First-principles data

amorphous InGaZnO4 of low density (5.24 g/cm³), Ga atom (bonded to 4 O; 3.71 Å from the defect) at interstitial H (charge -1; as H on metal; nearest metals In at 1.7 Å, Ga at 2.7 Å, Zn at 3.0 Å, Zn at 3.3 Å and Ga at 3.5 Å) by LAK on r2SCAN geometries (remark: such values missed their lab check; a learned potential made the glass; usually not the lowest form at this charge) → NQCC C_Q for Ga-71 -12.7 MHz
amorphous Ga-Zn oxide (Ga:Zn = 5:1), Ga atom (bonded to 4 O; 3.33 Å from the defect) at interstitial H (charge -1; as a hydroxyl; nearest metals Ga at 2.3 Å, Ga at 2.4 Å, Ga at 2.4 Å, Ga at 2.9 Å and Ga at 3.0 Å) by LAK on r2SCAN geometries (remark: such values missed their lab check; a learned potential made the glass; metals trap two of the electrons, and in HSE06 such forms are almost never as stable as charge +1) → NQCC C_Q for Ga-71 17.5 MHz